Computed values

1. N substituting for Si at the NiSi(001)/Si(001) interface, 2D concentration of 1.12×10¹⁴ atoms per cm²: HSE (remark: another sort of site lies lower; a nearly equal site gives another shift; the contact is strongly strained; the reference site may not be converged; this method puts another site lower; an idealized interface; the same calculation in r2SCAN failed its lab check) E_seg (relative to bulk NiSi) -4.42 eV
2. H interstitial at the Al(001)/Si(001) interface, 2D concentration of 1.69×10¹⁴ atoms per cm²: HSE (remark: the contact is strongly strained; an idealized interface; the same calculation in r2SCAN failed its lab check) E_seg (from bulk Si) -1.40 eV, E_seg (from bulk Al) -0.53 eV, impurity energy in bulk aluminum relative to bulk silicon -0.87 eV
3. interfacial Nb_Ni in NiSi(010)/Si(001), 2D concentration of 1.69×10¹⁴ atoms per cm²: r²SCAN (remark: a lone dopant may differ; an idealized interface; this method failed its lab check) E_seg (relative to bulk NiSi) -1.03 eV, change in electron barrier height upon doping 0.02 eV
4. C substituting for Si at the NiSi2(110)/Si(110) interface, 2D concentration of 1.59×10¹⁴ atoms per cm²: r²SCAN (remark: another sort of site lies lower; an idealized interface; this method failed its lab check) E_seg (from bulk Si) -0.28 eV, E_seg (relative to bulk NiSi2) -2.79 eV, energy to move the dopant from the silicon interior to the NiSi2 interior 2.52 eV, change in electron barrier height upon doping 0.04 eV
5. Be-for-Ga substitution at the Pd/GaAs interface, Pd(001) on GaAs(001), 2D concentration of 1.56×10¹⁴ atoms per cm²: r²SCAN (remark: a nearly equal site gives another shift; the reference site may not be converged; a lone dopant may differ; an idealized interface; this method failed its lab check on Si and Ge) E_seg (relative to bulk GaAs) -0.46 eV
6. F as an interstitial at the interface of Sc3Si5(11-20) on Si(001), 1.12×10¹⁴ per cm²: HSE (remark: another sort of site lies lower; an idealized interface; the same calculation in r2SCAN failed its lab check) E_seg (from bulk Si) -2.34 eV, E_seg (relative to bulk Sc3Si5) -0.77 eV, energy to move the dopant from the silicon interior to the Sc3Si5 interior -1.57 eV, change in electron barrier height upon doping 0.16 eV
7. Sb substituting for Si at the sevenfold-coordinated CoSi2(001)/Si(001) interface, 2D concentration of 1.69×10¹⁴ atoms per cm²: r²SCAN (remark: a nearly equal site gives another shift; the contact is strongly strained; the reference site may not be converged; an idealized interface; this method failed its lab check) E_seg (from bulk Si) -0.64 eV, E_seg (relative to bulk CoSi2) -1.03 eV, energy to move the dopant from the silicon interior to the CoSi2 interior 0.38 eV
8. zinc substituted for germanium or silicon at the interface of Ge grown on Si(111), 2D concentration of 1.95×10¹⁴ atoms per cm²: r²SCAN E_seg (from bulk Si) -0.83 eV, E_seg (from bulk Ge) 0.10 eV, impurity energy in bulk germanium relative to bulk silicon -0.93 eV
9. Se in place of Si at the interface of TiSi(101) on Si(001), 0.84×10¹⁴ per cm²: r²SCAN (remark: a nearly equal site gives another shift; an idealized interface; this method failed its lab check) E_seg (from bulk Si) -1.57 eV, E_seg (relative to bulk TiSi) -0.61 eV, change in electron barrier height upon doping -0.04 eV
10. Te-for-P substitution at the Au/InP interface, Au(001) on InP(001), 2D concentration of 1.43×10¹⁴ atoms per cm²: HSE (remark: the reference site may not be converged; a lone dopant may differ; an idealized interface; the same calculation in r2SCAN failed its lab check on Si and Ge) E_seg (relative to bulk InP) -0.89 eV
11. Sn in place of Ga or In at the interface of In0.25Ga0.75As on GaAs(001), 0.78×10¹⁴ per cm²: r²SCAN E_seg (relative to bulk GaAs) -0.07 eV, E_seg (relative to bulk In0.25Ga0.75As) 0.06 eV
12. P in place of Ge or Si at the interface of NiSi0.5Ge0.5(010) on Si0.5Ge0.5(001), 1.62×10¹⁴ per cm²: r²SCAN (remark: the reference site may not be converged; an idealized interface; this method failed its lab check) E_seg (relative to bulk Si0.5Ge0.5) -1.07 eV, E_seg (relative to bulk NiSi0.5Ge0.5) -0.32 eV, partition energy in NiSi0.5Ge0.5 relative to Si0.5Ge0.5 -0.76 eV
13. Ti in place of Pt at the interface of PtSi(001) on Si(001), 0.84×10¹⁴ per cm²: r²SCAN (remark: an idealized interface; this method failed its lab check) E_seg (relative to bulk PtSi) -0.90 eV
14. Sb substituting for As or P at the In0.5Ga0.5P/GaAs(001) interface, 2D concentration of 1.56×10¹⁴ atoms per cm²: HSE E_seg (relative to bulk GaAs) 0.00 eV, E_seg (relative to bulk In0.5Ga0.5P) -0.13 eV, partition energy in In0.5Ga0.5P relative to GaAs 0.13 eV, shift in band alignment of In0.5Ga0.5P with respect to GaAs 0.00 eV
15. type-B CoSi2 contact on Si(111), CoSi2(111)∥Si(111), with Al dopant atoms on interfacial Si sites, 2D concentration of 1.95×10¹⁴ atoms per cm²: HSE (remark: the contact is strongly strained; an idealized interface; the same calculation in r2SCAN failed its lab check) E_seg (from bulk Si) -1.66 eV, E_seg (relative to bulk CoSi2) -0.53 eV, energy to move the dopant from the silicon interior to the CoSi2 interior -1.13 eV
16. Ge_Si at the TiSi(001)/Si(111) interface, 2D concentration of 1.95×10¹⁴ atoms per cm²: r²SCAN (remark: the contact is strongly strained; an idealized interface; this method failed its lab check) E_seg (from bulk Si) -0.09 eV, E_seg (relative to bulk TiSi) -0.31 eV, energy to move the dopant from the silicon interior to the TiSi interior 0.21 eV
17. Ir substituting for Ni at the NiSi2(001)/Si(001) interface, 2D concentration of 1.69×10¹⁴ atoms per cm²: HSE (remark: an idealized interface; the same calculation in r2SCAN failed its lab check) E_seg (relative to bulk NiSi2) 0.15 eV, change in electron barrier height upon doping 0.02 eV
18. Sn_Si at the MoSi2(110)/Si(001) interface, 2D concentration of 1.12×10¹⁴ atoms per cm²: HSE (remark: an idealized interface; the same calculation in r2SCAN failed its lab check) E_seg (from bulk Si) -0.42 eV, E_seg (relative to bulk MoSi2) -1.84 eV, energy to move the dopant from the silicon interior to the MoSi2 interior 1.41 eV, change in electron barrier height upon doping -0.02 eV
19. F (interstitial) at the boundary between the Si0.75Ge0.25 layer and the underlying Si(001), 2D concentration of 1.69×10¹⁴ atoms per cm²: HSE (remark: the alloy is an ordered stand-in) E_seg (from bulk Si) -0.04 eV, E_seg (relative to bulk Si0.75Ge0.25) 0.00 eV, energy to move the dopant from the silicon interior to the Si0.75Ge0.25 interior -0.04 eV
20. SiO2/Si(001):Na_i, abrupt interface, 2D concentration of 0.42×10¹⁴ atoms per cm²: r²SCAN (remark: an idealized interface; this method failed its lab check) E_seg (from bulk Si) -2.52 eV
21. P_Si at the PtSi(110)/Si(111) interface, 2D concentration of 1.3×10¹⁴ atoms per cm²: r²SCAN (remark: an idealized interface; this method failed its lab check) E_seg (from bulk Si) -0.53 eV, E_seg (relative to bulk PtSi) -1.12 eV, energy to move the dopant from the silicon interior to the PtSi interior 0.59 eV
22. Mg in place of Si at the interface of GaP on Si(001), 0.84×10¹⁴ per cm²: r²SCAN E_seg (from bulk Si) -1.89 eV
23. Si in place of Ge at the interface of NiGe(101) on Ge(111), 0.9×10¹⁴ per cm²: r²SCAN (remark: an idealized interface; this method failed its lab check) E_seg (from bulk Ge) -0.29 eV, E_seg (relative to bulk NiGe) 0.09 eV, change in electron barrier height upon doping 0.00 eV
24. Sn in place of Al or Ga at the interface of AlN on GaN(0001), 2.85×10¹⁴ per cm²: r²SCAN E_seg (relative to bulk GaN) 0.15 eV, E_seg (relative to bulk AlN) -0.27 eV, partition energy in AlN relative to GaN 0.41 eV
25. substitutional Si on the Ga site at the Pt(110)/β-Ga2O3(100) interface, 2D concentration of 1.89×10¹⁴ atoms per cm²: r²SCAN (remark: a lone dopant may differ; an idealized interface; this method failed its lab check on Si and Ge) segregation energy relative to bulk β-Ga2O3 -0.95 eV, change in electron barrier height upon doping -0.57 eV
26. substitutional Mn on the Ga site at the InAs/GaSb(001) interface, 2D concentration of 1.33×10¹⁴ atoms per cm²: HSE E_seg (relative to bulk GaSb) -0.02 eV
27. Sc substituting for Al or Ga at the Al0.25Ga0.75As/GaAs(001) interface, 2D concentration of 0.78×10¹⁴ atoms per cm²: r²SCAN E_seg (relative to bulk GaAs) -0.06 eV, E_seg (relative to bulk Al0.25Ga0.75As) 0.00 eV, shift in band alignment of Al0.25Ga0.75As with respect to GaAs 0.00 eV
28. Al-for-Ga substitution at the Au/GaAs interface, Au(001) on GaAs(001), 2D concentration of 1.56×10¹⁴ atoms per cm²: r²SCAN (remark: an idealized interface; this method failed its lab check on Si and Ge) E_seg (relative to bulk GaAs) -0.14 eV, change in electron barrier height upon doping 0.03 eV
29. Se-for-As substitution at the Pt/GaAs interface, Pt(001) on GaAs(001), 2D concentration of 1.56×10¹⁴ atoms per cm²: HSE (remark: the reference site may not be converged; a lone dopant may differ; an idealized interface; the same calculation in r2SCAN failed its lab check on Si and Ge) E_seg (relative to bulk GaAs) -1.30 eV
30. Sn substituting for Ge or Si at the SiO2/Si0.5Ge0.5(001) interface, 2D concentration of 1.62×10¹⁴ atoms per cm²: HSE (remark: an idealized interface; this method failed its lab check) E_seg (relative to bulk Si0.5Ge0.5) -0.12 eV, dopant-induced potential step at the SiO2/Si0.5Ge0.5 interface (positive when SiO2 bands rise relative to Si0.5Ge0.5) -0.01 eV
31. SiO2/Si(001) graded interface with C substituted for Si, 2D concentration of 1.69×10¹⁴ atoms per cm²: HSE (remark: an idealized interface; this method failed its lab check) E_seg (from bulk Si) -0.67 eV, ΔV_dopant (electron energy, SiO2 − Si) -0.03 eV
32. La in place of Ti at the interface of C49-TiSi2(010) on Si(001), 0.84×10¹⁴ per cm²: r²SCAN (remark: the contact is strongly strained; an idealized interface; this method failed its lab check) impurity segregation energy at the interface with respect to the C49-TiSi2 bulk -3.95 eV